Calculated properties

Compound; Space group; Case; Theory; Result
hexagonal Y₃RhGa₃Si₂ (yttrium rhodium gallium silicide); P6̄2m; -; GGA-PBEsol; "density of states within about 0.2 eV of the Fermi energy 0.256 states/eV per atom; G_Hill 71.47 GPa; Young's modulus (Voigt–Reuss–Hill average) 174.8 GPa; c11 175.2 GPa; c12 58.70 GPa; c13 70.58 GPa"
InGaAl2N4; Amm2; -1% biaxial strain in the (001) plane; r2SCANh; calculated Eg 2.84 eV